Simulation summary

Si(100)(2×1) with two F atoms per dimer (one on each Si), etch step (*Si)2(*SiF)SiF + CF3(g) → (*Si)2SiF(CF3) + *SiF• (CF3• breaking the Si-Si dimer bond), in-plane cell area of 1.18 nm² | HSE06-D3(BJ)//r²SCAN+rVV10 (remark: its k-points omit Γ, so the gap may be too wide) | calculated electronic gap of the starting thin slab model, counting surface states: 1.88 eV | HOMO level of the slab before the etch step (E_vac = 0): -7.13 eV | lowest unoccupied orbital energy of the initial slab on the absolute vacuum scale: -5.25 eV | calculated E_g of the thin slab at the TS, surface states included: 1.34 eV | calculated energy gap E_g of the thin slab with its surface states after reaction, before product desorption: 1.62 eV
RuH(PF3)2 adsorbate on the Al/Ru-terminated RuAl(110) facet | rev-vdW-DF2 (remark: some starts fell apart, so it may be short-lived) | intra-adsorbate Ru–H bond length: 1.69 angstrom
short-circuited Ta(110)/wurtzite Zn0.67Mg0.33O(0001)/Ta(110) capacitor, 8 cation planes thick, ordered alloy with zigzag chains of the minority cation, bcc Ta strained to the film, single domain | PBEsol with a finer k-mesh on r²SCAN+rVV10 geometries (remark: the same calculation in r2SCAN+rVV10 missed its lab check; an interface reacted; carriers spilled into the film in r2SCAN+rVV10, so barriers and fields reflect a pinned band edge, not the interface; includes any change in the interface's bonding) | change in the interfacial barrier E_C − E_F on ferroelectric switching (P away from minus toward the electrode): -0.05 eV
a shorted capacitor of tetragonal (P4mm) PbTiO3 (001) between Rh(001) electrodes, 16 cation planes thick, ending in TiO2 below and PbO above, fcc Rh strained to fit the film, abrupt single-domain model, at the bottom electrode | r²SCAN+rVV10 (remark: this method missed its lab check; carriers spilled into the film in r2SCAN+rVV10, so barriers and fields reflect a pinned band edge, not the interface; includes any change in the interface's bonding) | change in the interfacial barrier E_C − E_F on ferroelectric switching (P away from minus toward the electrode): 1.31 eV | effective interfacial screening length: 0.075 angstrom
otherwise clean InSb(110), reaction C2H5* → H* + C2H4(g) (β-hydride elimination; the group's β H atom goes to a surface Sb atom that is three or more bonds from its site) at two bonded surface atoms (In-C2H5 and bare Sb), 1.80 nm² cell | r²SCAN+rVV10 | interatomic distance of the newly created H-Sb bond in the reaction product: 1.70 angstrom
bixbyite Y2O3, Sc incorporated on the Y sublattice, charge +1, spin 1/2, on the Y site with 6 O at a mean 2.28 Å, about C1 symmetry, nucleus: Y with 6 O at 2.22 to 2.34 Å, 2.34 Å from the atom with the most spin | r²SCAN on HSE06 geometries (remark: the isotropic part lacks core polarization) | A_iso(⁸⁹Y): 7.33 MHz | A_dip(⁸⁹Y) (A∥ = A_iso + 2A_dip): -0.61 MHz
W(001)/Hf0.5Zr0.5O2 (orthorhombic)/W(001) + 6.0 O/nm², Zr atom (bonded to 6 O at 2.03 to 2.24 Å; 3.5 Å from the defect's centre; 3.2 Å into the orthorhombic Hf0.5Zr0.5O2 from the electrode's outer plane that the polarization points towards) at N on O's site (in the electrode's outer plane that the polarization points towards) in a stack | PBEsol ΔSCF on r²SCAN geometries (remark: atoms' shifts narrowly missed their lab check; one small model of the interface; the stack has a lower, rebuilt form; includes a wider rearrangement of the stack; atoms move off their sites; without the defect, a final state screened by an electron from the metal, up to 1 eV under the poorly screened one; a final state screened by an electron from the metal, up to 1 eV under the poorly screened one) | change in the same atom's Zr 3d binding energy on introducing the defect: 0.07 eV | Zr 3d core-level shift in the initial-state approximation, with respect to the same atom in the absence of the defect: 0.26 eV | Zr 3d chemical shift due to final-state effects, relative to the same atom in the defect-free system: -0.19 eV
a single Bi adatom at a close-packed step of Ni(100) | transition-state theory on RPBE (remark: the same calculation in r2SCAN+rVV10 missed its lab check on barriers) | terrace site-to-site jump frequency per path at 25 °C: 150 s⁻¹ | terrace site-to-site jump frequency per path at 100 °C: 16000 s⁻¹ | terrace site-to-site jump frequency per path at 250 °C: 3.1e+06 s⁻¹ | terrace site-to-site jump frequency per path at 400 °C: 5.9e+07 s⁻¹
bare monoclinic ZrO2(-111), I atom (in I3Ti; bonded to Ti, and to 2 Zr of the surface) of reacted TiI4 (split into I3Ti (on O and Zr) and I (on Zr)), coverage 0.75 per nm² | PBEsol ΔSCF on r²SCAN+rVV10 geometries (remark: not checked against measurements; other products may be lower) | core-level I 3d5/2 binding-energy shift (relative to I bonded to Ti in gaseous titanium tetraiodide): -1.57 eV
oxygen-doped wurtzite AlN (6.25% of the anion sites) with 2.08% compensating cation vacancies, (0001) film at +1% biaxial strain, Al47N45O3 cell, lowest unconstrained path found for polarization reversal in 48 formula units | DFT (LDA) (remark: not checked against measurements) | ferroelectric switching energy barrier: 80.3 meV per formula unit
amorphous Hf2Si2O5N2, reaction Si-O + HCl → Si-Cl + H-O of one molecule with one Si-O bond, at one 1.61 Å bond picked for a low transition state, with the attacked Si bonded to 3 O and 1 N, and the leaving O to 2 Si at an angle of 176° to the bond | r²SCAN on r²SCAN+rVV10 geometries (remark: barely checked against measurements; a learned potential made the glass; probably about 0.2 eV too low, to judge by coupled cluster on molecules; the search is unsure in glasses with a metal; includes the molecule's move from another atom, where it may react more easily; the attacked bond doesn't fully break; a higher saddle may lie on the way) | barrier height from the molecule's lowest-energy configuration adjacent to the bond: 0.79 eV
PF adsorbed on Si-terminated Mo5Si3(110) | RPBE//rev-vdW-DF2 (remark: the same calculation in rev-vdW-DF2 missed its lab check) | formation energy referenced to gas-phase HF, PH3 and H2: -0.80 eV
CH3OH(ads) → CH3(ads) + OH(ads) on O-covered Ru(10-15), initial O coverage 8.9 atoms nm⁻², A = 1.35 nm² | rev-vdW-DF2 (remark: not checked against measurements; the layer rearranges into a higher form than its reference, and a lower one may exist; the search may have missed a lower arrangement of the layer) | energy of reaction with all species adsorbed separately: 0.06 eV
diamond-cubic Ge (space group Fd-3m), P on Ge's site next to a vacancy of Ge, at the measured lattice, charge 0, spin 1/2, about Cs symmetry, nucleus: Ge with 4 Ge at 2.44 to 2.47 Å, 4.18 Å from the atom with the most spin, mean of 2 alike | r²SCAN on HSE06 geometries (remark: probably depends on the cell's size; sensitive to the k-mesh) | net unpaired spin inside the atomic Voronoi polyhedron: 0.037 electrons
zinc-blende Si0.5Ge0.5 (space group F-43m), pair made of a F interstitial defect and an O interstitial defect, an ordered alloy, charge +1, Cs symmetry, local vibrational mode: the 3rd highest of 5, mainly a stretch of Ge-O | DFT-r2SCAN | mode kinetic energy fraction on the defect O: 0.57 | mode KE fraction on one Si (1.61 Å from defect O): 0.28 | mode KE fraction on one Ge (1.84 Å from defect O): 0.11 | mode kinetic energy fraction on the defect F: 0.02 | vibration angle of the defect's O atom from a ⟨110⟩ direction: 6 °
amorphous Ta40W35Si25 with one added Li atom, relaxed from the largest voids, site-averaged | RPBE on r²SCAN geometries (remark: the same calculation in r2SCAN missed its lab check; a learned potential made the glass; other atoms move most in some hops; the glass settled further at some sites; single hops understate the barrier to diffusion) | migration barrier of the lowest-energy single hop, relative to its starting site: 1.07 eV | E_sol(TS) of the lowest-barrier hop, ref. bulk Li: 1.93 eV